DFT results

a free-standing (-111) film of 6 cation layers cut from monoclinic (P21/c) HfO2 (bare, doped with 1 Al for Hf and 1 interstitial H per 44 Å² cell, dopants in the middle layers) was studied in r²SCAN on r²SCAN+rVV10 geometries (remark: not checked against measurements), where its reaction energy for Al doping that consumes corundum and H₂O and yields monoclinic HfO₂ equals 1.132 eV per Al and its magnitude of the dopant-induced change in the vacuum potential step across the slab equals 0.26 eV.
a free-standing (100) film of 6 cation layers cut from polar orthorhombic (Pca21) ZrO2 (polar axis c, 1×2 cell, bare, doped with 2 Al for Zr and 1 O vacancy per 51 Å² cell, dopants in the second cation layer) was studied in PBEsol on r²SCAN+rVV10 geometries (remark: not checked against measurements; the doped film is only metastable), where its solution energy E_sol with respect to α-alumina and monoclinic ZrO₂ equals 0.748 eV per Al and its dopant-induced shift in the vacuum-level step ΔE_vac (dopant side minus far side) equals -0.11 eV.